DFT results

compound  system  functional  distance from Al to its nearest bonded Ru neighbour [Å]  Al-Ru bond length (max) [Å]  shortest Al-Al bond distance [Å]  length of the longest aluminum–aluminum bond [Å]  aluminum–oxygen bond distance to the adsorbate [Å]
clean RuAl(110)  surface Al atom (bonded to 6 Ru and 3 Al, and to O of the adsorbate; 0.1 Å above the adsorbate-free surface's top heavy atom) beside intact adsorbed HCHO, surface coverage 1.00 nm⁻²  r2SCAN+rVV10  2.52  2.76  2.91  2.99  1.89